At the PBE level, Al2BGa3N6 (P3m1) (keeping the Sc3Al2BN6 lattice) shows an electron effective mass m* of 0.18 m₀.
According to GFN1-xTB (tight binding), beta-N4Si3 ((11-20) in-plane biaxial strain of +3%, no out-of-plane cell relaxation) has an electron effective mass m* of 1.37 m₀. Experimentally, N4Si3 (amorphous) has an electron mass of 0.5 m_e (film, approximate value).
At the r2SCAN level, BiO6Pb2Ta (R-3) shows an electron effective mass m* of 0.66 m₀.
At the LDA level, CuO8S2Y (Amm2) shows an electron effective mass m* of 0.56 m₀.
According to r2SCAN, HfO6Pb2Ti (Pmm2) (remark: doubtful) has an electron effective mass m* of 1.23 m₀.
According to PBE, HgS2Zn (P-4m2) has an electron effective mass m* of 0.08 m₀.
According to PBEsol, GaInO6Sc2 (R3) ((0001) in-plane biaxial strain of +1.5%, no out-of-plane cell relaxation) has an electron effective mass m* of 0.41 m₀.
At the PBEsol level, orthorhombic GeS (+1% equibiaxial strain in (100)) (remark: doubtful) shows an electron effective mass m* of 0.27 m₀.